First-principles data

Eu4Sb2O [I4/mmm], +0.8% biaxial strain in the (001) plane
functional: r²SCAN
spin polarisation near the Fermi level: 98.51 %
largest spin moment on one atom: 6.576 μB

FeIr3 [P63/mmc]
functional: OFR2
remark: not the ground state
spin polarisation near the Fermi level: 52.09 %
largest spin moment on one atom: 2.711 μB

VNb2WSe8 [Pmm2]
functional: rVV10
remark: doubtful
spin polarisation near the Fermi level: -11.93 %

CsMnF6 [R-3m]
functional: LDA+U
spin polarisation near the Fermi level: 88.83 %
largest spin moment on one atom: 2.473 μB